Calculated properties

## MgHgTe2 (space group I-42d), (101) surface
r2SCAN+rVV10 results
surface energy: 0.4 J/m²

## Hf₂Ta₂C₃ (space group No. 12)
r2SCAN results
density: 13.49 g/cm³
energy above competing phases: 38 meV/atom
cohesive energy: 8.24 eV/atom
states at Fermi level: 0.28 per eV per atom

## Cu2Ni3Se8 (space group C2/m)
r2SCAN+rVV10 results
elongation of the equilibrium shape: 1.06
flatness of the equilibrium shape: 1.64
share of the equilibrium shape on its main form of face: 30 %
mean surface energy of the equilibrium shape: 0.56 J/m²
formation energy of a 5 nm particle: -0.173 eV per atom
sphericity of the equilibrium shape: 0.89

## Ca₅Pb₂HgBr₁₆ (space group No. 8), NM calculation
HSEsol results
volume: 35 Å³ per atom

## HfNi₂Si₃ (space group No. 139)
r2SCAN results
net moment: 0.0 μB per atom

## TiSi₁₅S₃₂ (space group No. 82)
B3LYP results
volume: 24 Å³ per atom

## (101̄1)-oriented MnAl₂Si surface (space group No. 194)
r2SCAN results
surface energy: 1.5 J/m²

## InAsF6 (space group R-3), start: r²SCAN
G0W0@r2SCAN results
least direct gap by G0W0 from r2SCAN: 7.39 eV
excess of the least direct gap over the band gap by G0W0 from r2SCAN: 0.15 eV

## (201)-oriented Y₃CuSn₂ surface (space group No. 62)
r2SCAN+rVV10 results
surface energy: 1.3 J/m²

## OsAl3 (space group P42/mnm)
r2SCAN+rVV10 results
bulk modulus: 136 GPa

## Li₂BeSiO₄ (space group No. 20)
r2SCAN results
energy of formation: -2.8 eV per atom

## (101̄1)-oriented YWN₂ surface (space group No. 194)
r2SCAN results
surface energy: 0.8 J/m²